Calculated properties

Formula & Space group & Case & Functional & Remark & Result \\
\hline
the reaction Rh(CH2CHCH2)(CO)2* → Rh(CH2CHCH)(CO)2* + H* on Si-terminated MnP-type RhSi(011) (axes b < a < c) precovered with 3.8 CH2CHCH2 per nm² & - & 1.58 nm² cell & optB88-vdW//rev-vdW-DF2 & the same calculation in rev-vdW-DF2 missed its lab check on clean surfaces' barriers; the layer has a lower arrangement that the search missed; the barrier may be far too high, as the path may not begin at the reactant's lowest pose; the barrier may be too low, as DFT didn't follow the whole path & E_a from the adsorbed reactant 1.33 eV; difference in gas-referenced transition-state energy between the covered and clean surfaces (covered − clean) 1.04 eV \\
gas-phase dissociative ionization e⁻ + SbH(NEtMe)2 → Sb(NEtMe)2⁺ + H + 2 e⁻ & - & - & CCSD(T)//ωB97X-D3(BJ) & not checked against measurements & thermochemical threshold at 0 K 8.56 eV \\
As vacancy near the interface of pseudomorphic In0.5Ga0.5P on GaAs(001) & - & 7.7 Å into the GaAs from interface 1, at a site bonded to 4 Ga & HSE06 hybrid DFT & one site in one model; a metastable level; the defect moves or rebonds away from this site; not converged with the cell's size; this method missed its lab check; includes rebonding & optical (vertical) defect level for charge -1 → -2, referenced to the valence band edge of GaAs 1.62 eV; relaxation energy after the vertical transition from charge -1 to -2 0.44 eV; optical (vertical) defect level for charge -2 → -1, referenced to the valence band edge of GaAs 0.39 eV; relaxation energy after the vertical transition from charge -2 to -1 0.79 eV; mass-weighted structural difference between the equilibrium geometries in charge states -1 and -2 19.1 amu^½ Å \\
interstitial-type O defect near the boundary of non-crystalline ZrO2 on non-crystalline Al2O3 & - & 2.7 Å into the amorphous Al2O3 from interface 1, bonded to 1 Al + 1 O at charge +2, bonded to 2 Al + 1 Zr at charge -2 & TASK & one site in one model; not converged with the cell's size; its depth differs with its charge; the same calculation in HSE06 missed its lab check & effective U for charge state 0 -0.39 eV; effective U for charge state -1 1.03 eV \\
amorphous In-Zn oxide (In:Zn = 1:2) & - & Zn atom (bonded to 4 O; to 5 O without the defect; 3.73 Å from the defect) at an O vacancy (charge 0; the missing O was bonded to 3 In and 2 Zn; nearest metals Zn at 1.6 Å, In at 1.9 Å, In at 2.4 Å, Zn at 2.4 Å and In at 2.7 Å) & r2SCAN meta-GGA & such values missed their lab check; a learned potential made the glass; includes a lasting rearrangement of the glass & ⁶⁷Zn C_Q 15.3 MHz; quadrupolar asymmetry parameter η_Q 0.63 \\
a shorted capacitor of polar (Pca21) Hf0.5Zr0.5O2 (111) between Pt(111) electrodes & - & 6 cation planes thick, ordered alloy, fcc Pt strained to fit the film, abrupt single-domain model, polarization counted from cubic fluorite, with La in place of all the outermost cations and 1/2 O removed for each outermost cation at its top interface & LDA on r2SCAN+rVV10 geometries & not checked against measurements; an electrode reconstructed; such voltages were far off in lab checks, mostly with the wrong sign & V_bi at D = 0 (top electron barrier minus bottom) 0.81 V \\
AlSb (F-43m) at 6.25% Be occupancy of the Al site (1.1×10²¹ Be atoms per cm³) & - & periodic array of neutral dopants, at the undoped r2SCAN+rVV10 lattice, no spin-orbit coupling & r2SCAN meta-GGA & not checked against measurements & conduction band energy at the L point with respect to the CBM in the pristine host 0.229 eV; shift of the L-point conduction band valley relative to E_C after doping -0.006 eV; Γ-valley energy relative to the conduction band minimum in the undoped host 0.626 eV; Gamma-valley energy shift with respect to the CB edge due to doping -0.018 eV \\
the reaction CH3CH2OH* → CH3CH2O* + H* on Rh(111) precovered with 1.9 (Cp) per nm² & - & 1.57 nm² cell & optB88-vdW//rev-vdW-DF2 & the same calculation in rev-vdW-DF2 missed its lab check on clean surfaces' barriers; any barrier to entering the layer is left out & transition-state energy referenced to the vapor-phase reactant -0.05 eV \\
a shorted capacitor of polar (Pca21) ZrO2 (001) on Ti-ended TiN(111) and under Mo(110) & - & 8 cation planes thick, rock-salt TiN and bcc Mo strained to fit the film, abrupt single-domain model, polarization counted from cubic fluorite & LDA on r2SCAN+rVV10 geometries & not checked against measurements & energy difference between polarization states (up minus down) -0.46 J/m² \\
(2×2) reconstruction of clean InAs(111)B & - & reaction InCl(g) → InCl* (adsorption of a growth species), 1.92 nm² cell & HSE06-D3(BJ)//r2SCAN+rVV10 & not checked against measurements & adsorption energy E_ads (negative if bound) -1.07 eV \\
beta-Si3N4 & P63/m & interstitial Ir, charge +3, atom: N with 3 Si at 1.78 to 1.82 Å and 1 Ir at 2.27 Å, 2.3 Å from the defect & PBEsol ΔSCF on r2SCAN geometries & such values missed their lab check & nitrogen 1s core-electron binding energy minus its value at the same site in the defect-free lattice 2.45 eV; N 1s core-level shift with respect to the site-averaged pristine bulk value 2.55 eV \\
orthorhombic Co1 Si2 Y1 & Cmcm & - & DFT (PBEsol) & not checked against measurements & spin-summed Fermi surface area 24.7 Å⁻²; average Fermi velocity 5.44 ×10⁵ m/s; Fermi-level DOS per atom 0.466 states/(eV atom) \\